## AgBiZnO4 [Imma]
HSE06 with spin–orbit coupling results
300 K conductivity-to-relaxation-time ratio (undoped): 0.0041 ×10¹⁸ per Ω m s
600 K conductivity-to-relaxation-time ratio (undoped): 0.38 ×10¹⁸ per Ω m s
900 K conductivity-to-relaxation-time ratio (undoped): 1.9 ×10¹⁸ per Ω m s

## ordered In0.5Ga0.25Al0.25Te [C2]
r²SCAN with spin–orbit coupling results
remark: The undoped crystal's own electrons and holes change the coefficient by 10 μV/K or more up to 10¹⁹ per cm³ at 600 K and up to 10²⁰ at 900 K, and the second set's often at heavier doping and lower temperature too. Those values, of which some even have their sign reversed, hang on the gap, and on giving electrons and holes the same relaxation time. r2SCAN usually makes a gap too narrow. HSE06 gives these bands a gap of 0.70 eV
300 K conductivity-to-relaxation-time ratio (undoped): 0.00051 ×10¹⁸ per Ω m s
600 K conductivity-to-relaxation-time ratio (undoped): 0.16 ×10¹⁸ per Ω m s
900 K conductivity-to-relaxation-time ratio (undoped): 1.4 ×10¹⁸ per Ω m s